crystal, space group, system, theory, remark, result, lab value
Ti2Ni3, C2/m, on the lattice of Ti2Au3, DFT (PBEsol), -, average DOS within approximately ±0.2 eV of the Fermi level 1.014 states/eV per atom, -
La2PtCu, No. 38, ε_biax = -2.4% in the (100) plane, HSE06 hybrid DFT, -, average DOS within approximately ±0.2 eV of the Fermi level 0.729 states/eV per atom; mean carrier speed at the Fermi energy 4.417 10⁵ m/s; strain energy Es 6.766 meV per atom; avg. in-plane stress (+ = tension) -1.941 GPa, -
Ga4AlN4As, I-4m2, -, DFT (PBEsol), -, average DOS within approximately ±0.2 eV of the Fermi level 0.093 states/eV per atom, -
Hf2VS3Te3, No. 156, at the lattice parameters of Hf2NbS3Te3, rVV10, -, average DOS within approximately ±0.2 eV of the Fermi level 0.471 states/eV per atom; spin polarization P close to the Fermi level 51.41 %; largest atomic spin magnetic moment 1.382 Bohr magnetons, -
Y3O, No. 182, at the lattice parameters of Sc3O, r2SCAN-L, -, average DOS within approximately ±0.2 eV of the Fermi level 1.054 states/eV per atom, -
VNi5, No. 123, -, r2SCAN+SOC, -, average DOS within approximately ±0.2 eV of the Fermi level 1.093 states/eV per atom; largest atomic spin magnetic moment 0.787 Bohr magnetons; max. abs. orbital moment on a single atom 0.051 Bohr magnetons, -
MnRh, No. 221, ε_biax = +1.6% in the (110) plane, SCAN+rVV10, -, average DOS within approximately ±0.2 eV of the Fermi level 0.831 states/eV per atom; mean carrier speed at the Fermi energy 3.992 10⁵ m/s; spin polarization P close to the Fermi level 68.93 %; largest atomic spin magnetic moment 3.728 Bohr magnetons; strain energy Es 9.505 meV per atom; avg. in-plane stress (+ = tension) 5.933 GPa, "unstrained MnRh (tetragonal CuAu (L1_0) type, P4/mmm): ordered moment 2.3 μB (for Mn, 77 K, neutron diffraction)"
Cu2HgPbSSe3, No. 8, -, r2SCAN+SOC, -, average DOS within approximately ±0.2 eV of the Fermi level 0.238 states/eV per atom, -
NiGeN2, No. 194, -, DFT-LDA, -, average DOS within approximately ±0.2 eV of the Fermi level 0.317 states/eV per atom, -
Sr2Li2CoO2S2, No. 139, -, DFT-LDA, -, average DOS within approximately ±0.2 eV of the Fermi level 0.376 states/eV per atom; spin polarization P close to the Fermi level -70.40 %; largest atomic spin magnetic moment 1.584 Bohr magnetons, -
LaScIr, No. 129, -, DFT (PBEsol), -, average DOS within approximately ±0.2 eV of the Fermi level 1.139 states/eV per atom; single-crystal elastic constant C11 109.3 GPa; single-crystal elastic constant C12 71.83 GPa; single-crystal elastic constant C13 79.11 GPa; single-crystal elastic constant C33 135.0 GPa; single-crystal elastic constant C44 -6.26 GPa, -
Al3InSe4, Pm-3m, +0.8% uniaxial strain along [110], HSE06 hybrid DFT, doubtful, average DOS within approximately ±0.2 eV of the Fermi level 0.350 states/eV per atom, -